| crystal | symmetry | method | density [g/cm³] | energy above competing phases [meV/atom] | cohesive energy [eV/atom] | states at Fermi level [per eV per atom] |
|---|---|---|---|---|---|---|
| MnFeSe2I | I41/amd | r2SCAN+rVV10 | 5.57 | 73 | 3.60 | 0.38 |